Simulation summary

Formula & System & Method & Remark & ΔE_mix vs. isostructural 2D HfSn2S6 and 2D HfMo2S6 [meV per atom] \\
\hline
MoSnHfS6 & sheet & DFT-PBEsol & doubtful: the cell and its end members may not have kept one structure & 47.47 \\